DFT results

[PBEsol on HSE06 geometries] zinc-blende InP [F-43m], P on In's site next to Si on In's site, charge +2, spin 1/2, about Cs symmetry, nucleus: In with 4 P at 2.54 to 2.63 Å, 6.7 Å from the atom with the most spin (remark: the isotropic part lacks core polarization): isotropic part of the ¹¹⁵In hyperfine interaction = 135 MHz, ¹¹⁵In dipolar hyperfine coupling T (A∥ = A_iso + 2T) = 12.2 MHz
[DD-PBE0 on HSE06 geometries] bixbyite indium oxide [Ia-3, No. 206], nitrogen-titanium pair (NO–TiIn), charge +1, spin 1/2, on the In site with 6 O at a mean 2.19 Å, about C1 symmetry, nucleus: In with 6 O at 2.11 to 2.27 Å, 4.18 Å from the atom with the most spin (remark: this charge is never the stable one; the isotropic part lacks core polarization): isotropic part of the ¹¹⁵In hyperfine interaction = -14.4 MHz, ¹¹⁵In dipolar hyperfine coupling T (A∥ = A_iso + 2T) = 0.98 MHz